{"formula": "Mg5In", "sg": "Cmmm", "xc": "r2SCAN", "nearest neighbours (Mg–In) [Å]": 3.12, "nearest neighbours (Mg–Mg) [Å]": 3.14}
{"formula": "trigonal KAm2Br6", "sg": "#162", "xc": "r2SCAN+rVV10", "nearest neighbours (Am–Br) [Å]": 2.93, "nearest neighbours (K–Br) [Å]": 3.25}
{"formula": "Sr2NiAl4Ge2", "sg": "I4/mmm", "xc": "r2SCAN", "nearest neighbours (Ni–Al) [Å]": 2.48, "nearest neighbours (Al–Ge) [Å]": 2.72, "nearest neighbours (Sr–Ge) [Å]": 3.10}
{"formula": "Sr2La3CuFe4O15", "sg": "R-3m", "xc": "r2SCAN+U", "nearest neighbours (Fe–O) [Å]": 1.91, "nearest neighbours (Cu–O) [Å]": 1.96, "nearest neighbours (La–O) [Å]": 2.66, "nearest neighbours (Sr–O) [Å]": 2.74}
{"formula": "Sr2Ca2Ni3C5", "sg": "C2/m", "xc": "r2SCAN", "nearest neighbours (C–C) [Å]": 1.29, "nearest neighbours (Ni–C) [Å]": 1.80, "nearest neighbours (Ca–C) [Å]": 2.57, "nearest neighbours (Sr–C) [Å]": 2.72}
{"formula": "monoclinic KV5Te8", "sg": "#12", "xc": "r2SCAN+rVV10", "nearest neighbours (V–Te) [Å]": 2.67, "nearest neighbours (K–Te) [Å]": 3.71}
{"formula": "monoclinic Si3PH9", "sg": "#14", "xc": "r2SCAN+rVV10", "nearest neighbours (Si–H) [Å]": 1.48, "nearest neighbours (Si–P) [Å]": 2.25}
{"formula": "monoclinic RbLiMgBr4", "sg": "#11", "xc": "r2SCAN+rVV10", "nearest neighbours (Mg–Br) [Å]": 2.47, "nearest neighbours (Li–Br) [Å]": 2.51, "nearest neighbours (Rb–Br) [Å]": 3.37}
{"formula": "orthorhombic KTlTe", "sg": "#62", "xc": "r2SCAN+rVV10", "nearest neighbours (Tl–Te) [Å]": 3.21, "nearest neighbours (K–Te) [Å]": 3.42}
{"formula": "orthorhombic Na2CuZnF8", "sg": "#65", "xc": "r2SCAN", "nearest neighbours (Cu–F) [Å]": 1.81, "nearest neighbours (Zn–F) [Å]": 1.83, "nearest neighbours (Na–F) [Å]": 2.21}
{"formula": "K2LiInBr6", "sg": "P21/c", "xc": "r2SCAN+rVV10", "nearest neighbours (In–Br) [Å]": 2.68, "nearest neighbours (Li–Br) [Å]": 2.72, "nearest neighbours (K–Br) [Å]": 3.25}
{"formula": "Ca4ScHf3As8", "sg": "R-3m", "xc": "r2SCAN", "nearest neighbours (Hf–As) [Å]": 2.73, "nearest neighbours (Sc–As) [Å]": 2.75, "nearest neighbours (Ca–As) [Å]": 2.94}